First-principles data

Compound; Space group; Case; Theory; Surface energy [J/m2]
CsAcO₂; P4/nmm, No. 129; (100) surface; r²SCAN+rVV10; 0.47